- O3-type NaCrS₂ [R3̄m, rhombohedral]: r2SCAN calculated band gap 1.76 eV
- Cs₃Rh₄P₄ [P4mm, tetragonal]: r2SCAN+rVV10 calculated band gap 0.00 eV
- Ni4PdPt [P4/mmm]: r2SCAN largest atomic moment 0.90 μB, magnetisation 0.59 T, size of the spin polarisation at Fermi level 70 %, lead of parallel spins over the best other order 12 meV per magnetic atom
- thenardite-type Cd₂SiO₄: r2SCAN density 6.01 g/cm³, energy above competing phases -13 meV/atom, cohesive energy 4.67 eV/atom